Calculated properties

formula; system; method; remark; reaction energy (electronic) [eV]; reaction free energy at 200 °C with each gas at 1 bar [eV]; reaction free energy at 300 °C with each gas at 1 bar [eV]; reaction free energy at 400 °C with each gas at 1 bar [eV]
the reaction WOF4(g) + H2(g) + 4/3 NH3(g) → W(s) + 2/3 N2(g) + H2O(g) + 4 HF(g); -; rev-vdW-DF2; this method missed its lab check, putting depositions too far uphill; 3.20; 1.65; 1.32; 1.00
reaction Ti(N(CH3)2)2Cl2(g) + 6 SiHCl3(g) → TiSi2(s) + 3 SiCl4(g) + 2 CH3NCH2(g) + SiCl2(g) + H2(g) + 6 HCl(g); -; RPBE//rev-vdW-DF2; this method missed its lab check, putting depositions too far uphill; 8.54; 4.45; 3.70; 2.95
reaction Rh(Me-amd)(CO)2(g) → Rh(s) + CH3NC(CH3)NCH2(g) + 2 CO(g) + 1/2 H2(g); Me-amd: N,N'-dimethylacetamidinate; RPBE//rev-vdW-DF2; this method missed its lab check, putting depositions too far uphill; 2.40; 0.48; 0.14; -0.20